Computed values

Calculations on the (101) facet of scheelite-type calcium wolframate (CaO-terminated, with O beneath, from the bulk band edges) with hybrid DFT (HSE06) yield an E$_{vac}$ − E$_{CBM}$ of 1.48 eV.